CdZnAlIn3O8 (#160) was studied in SevenNet-l3i5 (machine-learned potential), where its formation enthalpy equals -1.6 eV per atom.

Within HSE06, Pb3Sn2Se2Te3 (#44) is found to have a theoretical electronic band gap of 0.4 eV.

TaPt2Cu (#47) was studied in r2SCAN, where its unit-cell edge length a equals 2.805 angstrom, its unit cell dimension b equals 3.809 angstrom, its c equals 5.562 angstrom, its ρ equals 17.73 g/cm^3 and its ⟨dNN⟩ equals 2.719 angstrom.

Within PBEsol+DMFT, RhCo3Pt2 (#10) is found to have a theoretical electronic band gap of 0.0 eV.

MgHg2S3 (#9) (+1.2% uniaxial strain along [010]) was studied in PBEsol, where its lowest Γ-point phonon frequency excluding acoustic modes (imaginary reported as negative) equals 23.48 1/cm.

Within AM05, half-Heusler TiPdGe is found to have a lowest Γ-point phonon frequency excluding acoustic modes (imaginary reported as negative) of 207.5 1/cm, a ⟨ε∞⟩ of 21.55, a static refractive index n(0) averaged over directions of 4.643 and a birefringence (ne − no) of 0.000.

ZrRuPdSi2 (#119) was studied in r2SCAN, where its out-of-plane (c-axis) ρλ product equals 9.034 10⁻¹⁶ Ω m².

Within vdW-DF3-opt2, cubic TiAl3 (remark: without LO-TO splitting) is found to have a highest Γ-point phonon frequency of 347 1/cm.